According to r²SCAN, zinc on the Ru sublattice at the Σ3 (111)[1-10] symmetric tilt grain boundary in RuAl with the CsCl structure (solute coverage of 3.24 nm⁻²) has a minimum Zn-Ru internuclear distance of 2.46 Å, a minimum Zn-Al internuclear distance of 2.55 Å, a Bader-analysis charge state of the zinc solute (negative = electrons gained) of -0.49 e and a Δδ_n (normal expansion, relative to clean GB) of 0.05 Å.